one Ti atom on free-standing monolayer h-BN with a single B vacancy, at 2% biaxial tension / RPBE on r2SCAN+rVV10 geometries (remark: the same calculation in r2SCAN+rVV10 missed its lab check) / maximum binding energy over all sites, relative to the free atom (positive = bound) 11.04 eV / energy at the penetration transition state, referenced to the free atom -9.91 eV / energy at the most stable site relative to an adatom on the pristine sheet -10.57 eV / energy at the through-sheet saddle point with respect to an adatom on the defect-free sheet -9.44 eV
aluminium (space group Fm-3m), Cu-Ti complex formed by replacing two Al atoms with one Cu and one Ti, 108-atom host supercell / RPBE on rescaled r2SCAN geometries (remark: the same calculation in r2SCAN missed its lab check on indium's pairs in Cu and Ag; takes r2SCAN's k-mesh correction, which is too large for this functional; may not be converged with the k-mesh) / binding energy of the lowest-energy configuration found (positive = attractive) 0.070 eV
one In atom on free-standing graphene with a four-atom hole (one C and its three neighbours) whose 6 rim atoms each carry one H / rev-vdW-DF2 on r2SCAN+rVV10 geometries (remark: the same calculation in r2SCAN+rVV10 missed its lab check) / maximum binding energy over all sites, relative to the free atom (positive = bound) 1.73 eV / energy at the penetration transition state, referenced to the free atom 0.54 eV / energy at the most stable site relative to an adatom on the pristine sheet -0.79 eV / energy at the through-sheet saddle point with respect to an adatom on the defect-free sheet 1.48 eV
one Cl atom on free-standing graphene with a single C vacancy / rev-vdW-DF2 on r2SCAN+rVV10 geometries (remark: barely checked against measurements) / atomic binding energy at the strongest binding site (free-atom reference, exothermic positive) 3.29 eV / energy relative to ½ Cl2 (at its deepest site) -1.88 eV
Ag on free-standing pristine graphene under +4% biaxial strain (tensile) / rev-vdW-DF2 on r2SCAN+rVV10 geometries (remark: the same calculation in r2SCAN+rVV10 missed its lab check) / maximum binding energy over all sites, relative to the free atom (positive = bound) 0.18 eV / energy at the penetration transition state, referenced to the free atom 9.52 eV
single Sb atom on free-standing graphene with a six-atom hole (one ring) / r2SCAN+rVV10 (remark: this method missed its lab check) / maximum binding energy over all sites, relative to the free atom (positive = bound) 5.67 eV / energy at the most stable site relative to bulk Sb -2.88 eV / energy at the most stable site relative to an adatom on the pristine sheet -5.51 eV
copper (space group Fm-3m), pair of substitutional tantalum (replacing copper) and interstitial carbon atoms, 108-site supercell, pair separation 4.10 Å, 1 common host neighbor, C coordinated by 6 Cu / r²SCAN (remark: not checked against measurements) / binding energy Eb (positive values indicate an attractive interaction) 0.002 eV
Cs adatom on free-standing graphene with a divacancy having 4 edge C atoms substituted by O / HSE06+rVV10 on r2SCAN+rVV10 geometries (remark: the same calculation in r2SCAN+rVV10 missed its lab check) / maximum binding energy over all sites, relative to the free atom (positive = bound) 2.03 eV / energy at the penetration transition state, referenced to the free atom 4.30 eV / energy at the most stable site relative to an adatom on the pristine sheet -0.38 eV / energy at the through-sheet saddle point with respect to an adatom on the defect-free sheet 5.96 eV
single Sb atom on Te-deficient freestanding monolayer 1H-MoTe2, one Te atom removed from the top surface / r2SCAN+rVV10 (remark: this method missed its lab check) / maximum binding energy over all sites, relative to the free atom (positive = bound) 4.06 eV / energy at the penetration transition state, referenced to the free atom 1.50 eV / energy at the most stable site relative to bulk Sb -1.27 eV / energy at the through-sheet saddle point with respect to bulk antimony 4.29 eV / energy at the most stable site relative to an adatom on the pristine sheet -3.66 eV / energy at the through-sheet saddle point with respect to an adatom on the defect-free sheet 1.91 eV
single Mo atom on freestanding monolayer h-BN with a tetravacancy (one N and its three nearest neighbours missing) / r2SCAN+rVV10 (remark: this method missed its lab check) / maximum binding energy over all sites, relative to the free atom (positive = bound) 9.90 eV / energy at the most stable site relative to bulk Mo -3.91 eV / energy at the most stable site relative to an adatom on the pristine sheet -9.65 eV
Mn on free-standing divacancy graphene / r2SCAN+rVV10 (remark: this method missed its lab check) / maximum binding energy over all sites, relative to the free atom (positive = bound) 5.24 eV / energy at the penetration transition state, referenced to the free atom -4.98 eV / energy at the most stable site relative to bulk Mn -1.79 eV / energy at the through-sheet saddle point with respect to bulk manganese -1.53 eV / energy at the most stable site relative to an adatom on the pristine sheet -4.83 eV / energy at the through-sheet saddle point with respect to an adatom on the defect-free sheet -4.57 eV
Ru (space group P63/mmc), H-H pair (interstitial H), 96-site supercell, 4.70 Å apart, sharing no host neighbours, each H beside 6 Ru / r²SCAN (remark: not checked against measurements) / binding energy Eb (positive values indicate an attractive interaction) -0.005 eV
molybdenum (space group Im-3m), pair of nitrogen and oxygen interstitials, 108-site supercell, pair separation 2.86 Å, 1 common host neighbor, N coordinated by 6 Mo and O by 5 Mo / RPBE on rescaled r2SCAN geometries (remark: not checked against measurements; the interaction reaches far, so further shells and periodic images may matter) / binding energy Eb (positive values indicate an attractive interaction) 0.417 eV
lone niobium adatom on suspended monolayer 1H-WS2 with one W and three of its coordinating S atoms missing, cut from the upper surface / r2SCAN+rVV10 (remark: this method missed its lab check) / maximum binding energy over all sites, relative to the free atom (positive = bound) 8.79 eV / energy at the penetration transition state, referenced to the free atom -8.01 eV / energy at the most stable site relative to bulk Nb -2.03 eV / energy at the through-sheet saddle point with respect to bulk niobium -1.25 eV / energy at the most stable site relative to an adatom on the pristine sheet -6.72 eV / energy at the through-sheet saddle point with respect to an adatom on the defect-free sheet -5.95 eV
Cu adatom on free-standing h-BN monolayer containing a four-atom nanopore (one N and its three nearest neighbours) with O in place of its 6 rim atoms / rev-vdW-DF2 on r2SCAN+rVV10 geometries (remark: the same calculation in r2SCAN+rVV10 missed its lab check) / maximum binding energy over all sites, relative to the free atom (positive = bound) 0.25 eV / energy at the penetration transition state, referenced to the free atom 0.25 eV / energy at the most stable site relative to an adatom on the pristine sheet 0.10 eV / energy at the through-sheet saddle point with respect to an adatom on the defect-free sheet 0.60 eV
single Hf atom on freestanding monolayer h-BN with a tetravacancy (one N and its three nearest neighbours missing) / r2SCAN+rVV10 (remark: this method missed its lab check) / maximum binding energy over all sites, relative to the free atom (positive = bound) 14.56 eV / energy at the most stable site relative to bulk Hf -7.87 eV / energy at the most stable site relative to an adatom on the pristine sheet -13.69 eV